Computed values

crystal, symmetry, case, method, remark, result
HfZrO4, Pc, "La on Zr's site next to a vacancy of O, on the O site with 1 Hf + 2 Zr neighbours at a mean 2.11 Å, net spin 1 μB at charge +2 and 0 μB at charge +1", DFT-r2SCAN, one charge would lose its carrier to a band; the host also self-traps holes; such energies were too low in their lab check, vertical photoionization energy (hole release from charge +2) 0.92 eV
amorphous In-Zn mixed oxide with a molar In-to-Zn ratio of 2:1, -, "In atom (bonded to 6 O at 2.09 to 2.55 Å), defect-free quenched configuration #7", r2SCAN with semicore states, "such values missed their lab check, which had only other elements; a learned potential made the glass; the sign means little, as η is near 1", quadrupole coupling C_Q of ¹¹⁵In -169 MHz
4H-SiC(11-20) passivated with hydrogen except at the sites involved, -, "reaction CH3* + H* → CH2* + H2(g) (elimination from an adsorbed fragment; the group's H leaves with the other site's H) at two bonded surface atoms (Si-CH3 and C-H), simulation box cross-sectional area: 1.07 nm2", r2SCAN+rVV10, not checked against measurements, "reaction energy (to the separated products, at the best site found) 3.36 eV"
amorphous In-Ga mixed oxide with a molar In-to-Ga ratio of 1:2, -, "O atom (neighbours Ga at 1.83 Å (which has 4 O), Ga at 1.89 Å (4 O), In at 2.16 Å (4 O)), pristine structure from quench run 4, 1 eV line broadening, absolute energy scale set by the measured peak of ZnO", r2SCAN with a full core hole, such values missed their lab check; a learned potential made the glass, onset of the O K-edge absorption (where the cross-section reaches 0.25 Mb) 532.56 eV; centroid of the O K-edge absorption (over 528 to 548 eV) 538.31 eV; peak energy of the O K-edge absorption (1st of 3 peaks) 534.5 eV; peak energy of the O K-edge absorption (2nd of 3 peaks) 536.6 eV; peak energy of the O K-edge absorption (3rd of 3 peaks) 543.3 eV
H2O(ad) → OH(ad) + H(ad) on EtCp/Rh(211) (EtCp precoverage 1.7 × 10¹⁴ cm⁻²), -, slab area 1.78 × 10⁻¹⁴ cm² per cell, RPBE//rev-vdW-DF2, the clean surface's cell may differ in width, "energy of the transition state less that on the clean surface, both relative to the gas 0.13 eV"
β-Si3N4(0001) with 6.0 NH2 and 6.0 NH per nm², -, "O atom (in C3NiO3; bonded to C; one of 3 alike) of the adsorbed product of the step Ni(CO)4 → Ni(CO)3* + CO, coverage 0.67 per nm²", PBEsol ΔSCF on r2SCAN+rVV10 geometries, "not checked against measurements; the product may have lower forms; less sure, as electrons probably drifted into a level that the hole pulls down", core-level O 1s binding-energy shift (relative to O bonded to C in gaseous Ni(CO)4) -2.77 eV
Hf1 Os1 P1, P-62m, -, DFT-r2SCAN, not checked against measurements; the lattice has imaginary phonons at 295 K in one or more functionals, share of the projected density of states at the Fermi level (P s orbitals) 2 %; share of the projected density of states at the Fermi level (P p orbitals) 10 %; share of the projected density of states at the Fermi level (P d orbitals) 2 %
wurtzite CdS (P63mc) with Cl on 6.25% of the S sites (1.2×10²¹ cm⁻³), -, "periodic array of neutral dopants, at the undoped r2SCAN+rVV10 lattice, no spin-orbit coupling", TASK on r2SCAN geometries, the same calculation in HSE06 missed its lab check, Fermi level above the valence band edge 3.795 eV; rise of the absorption edge 1.119 eV; optical effective mass of the electrons 0.535 m_e; unscreened plasma energy 1.79 eV
zinc-blende gallium phosphide, F-43m, "V_Ga-S_P complex, charge 0, spin 1, about C3v symmetry, nucleus: P with 4 Ga at 2.36 to 2.38 Å, 3.93 Å from the atom with the most spin, mean of 6 alike", r2SCAN on HSE06 geometries, the isotropic part lacks core polarization, isotropic ³¹P hyperfine coupling a 18.4 MHz; axial ³¹P hyperfine coupling b (A∥ = a + 2b) 8.37 MHz
CHNC* dissociation into CH* and CN* on Pt(111), -, -, r2SCAN+rVV10//rev-vdW-DF2, not checked against measurements, reaction energy (each species adsorbed separately) -0.62 eV
"bare α-quartz SiO2(0001), closed by siloxane bridges", -, "Cl atom (bonded to Si of the surface) of the adsorbed product of the step HfCl4 → HfCl3* + Cl*, θ = 0.70 nm⁻²", r2SCAN+rVV10, the product may have lower forms, bond length Cl-Si (to the surface) 2.03 Å; height above the adsorbate-free surface's top heavy atom 0.7 Å
amorphous Ga-Zn mixed oxide with a molar Ga-to-Zn ratio of 2:1, -, "Ga atom (bonded to 4 O; 3.26 Å from the defect) at an O vacancy (charge +2; the missing O was bonded to 3 Ga; nearest metals Ga at 2.7 Å, Ga at 2.7 Å, Ga at 3.3 Å, Zn at 3.3 Å and Ga at 3.3 Å)", DFT-r2SCAN, "not checked against measurements; a learned potential made the glass; without the cell's charged background, about 0.2 eV higher per unit of positive charge; with the core hole its sign may differ", initial-state Ga 1s binding-energy shift (relative to its element's mean in the defect-free film) -0.10 eV; initial-state Ga 1s binding-energy shift (relative to the same atom without the defect) -0.14 eV
one Se atom on substrate-free graphene with a hexagonal six-vacancy cluster and O_C substitutions at its 6 rim sites, -, -, r2SCAN+rVV10, r2SCAN+rVV10 missed the one such barrier measured, energy relative to the free atom (at the transition state for passing through) 0.15 eV
interstitial O near the interface of amorphous Al2O3 on bixbyite In2O3(001), -, "2.7 Å into the amorphous Al2O3 from interface 2, bonded to 1 Al + 1 In + 1 O at charge +2, bonded to 2 Al + 2 In at charge -2", HISS, one site in one model; a metastable level in HSE06; includes a wider rearrangement of the stack; the defect moves or rebonds away from this site; not converged with the cell's size; its depth differs with its charge; the same calculation in HSE06 missed its lab check, transition level above valence band of bixbyite In2O3 (-1/-2) 2.88 eV
a shorted capacitor of polar (Pca21) Hf0.5Zr0.5O2 (001) between O-ended RuO2(100) electrodes, -, "8 cation planes thick, ordered alloy, rutile RuO2 strained to fit the film, abrupt single-domain model, polarization counted from cubic fluorite, with 1/2 H added for each outermost cation at its top interface, polarized away from the top interface", LDA on r2SCAN+rVV10 geometries, not checked against measurements; sensitive to spin; sensitive to spin in the reference capacitor; the reference film became distorted at an interface, shift of the top interface's electron barrier from the stoichiometric interface's -0.56 eV
"Al2O3(1-102) (α phase, clean surface)", -, "etch step CH3F(g) → CH3 (on 1 O) + F (on 1 Al) (CH3F breaking its C-F bond), simulation box with 1.22 nm² in-plane area", HSE06-D3(BJ)//r2SCAN+rVV10, not checked against measurements, adsorption energy before reaction (negative if bound) -0.81 eV; reaction energy (from the separated reactants to the product) -1.60 eV